[LDA] VCoNi3Si7 (No. 38), point defect Ga(Si) (site 3 of 5), 1 out of 14 (remark: doubtful: it includes the strain energy of another functional's geometry): substitution energy = 0.13 eV
[HSE06] CaFe2Si2(101) (No. 139), 3.6 Å thick: density of states within about 0.2 eV of the Fermi level = 0.247 states/eV per atom, largest spin moment on one atom = 2.621 μB
[HSE06] CdZn2S3 (No. 8), point defect Ag(Cd) (site 2 of 2), 1 out of 6 (remark: doubtful: it includes the strain energy of another functional's geometry): substitution energy = 2.37 eV
[r²SCAN+SOC] Ca2Au3InAl4 (No. 115), point defect In(Ca)^×, 30-atom supercell, referenced to the pure elements (remark: doubtful: it includes the strain energy of another functional's geometry): formation energy = 2.64 eV
[LDA] KTlO2(11-20) (No. 166), 5.2 Å thick: electron affinity = 3.37 eV
[r2SCAN] Zr2Ni3CuGa2(11-20) (No. 156), 4.1 Å thick: mean distance to the nearest neighbour = 2.450 Å, distance between the film's outermost nuclei = 2.350 Å, shortest distance between two atoms = 2.395 Å
[r²SCAN+D4] Cu4In3GaO8 (No. 10), point defect In(i)^×, supercell size: 32 atoms: calculated gap between filled and empty levels = 0.000 eV
[r2SCAN] Y5Ir3 (No. 193), point defect Au(Ir), 1 out of 12: substitution energy = 0.17 eV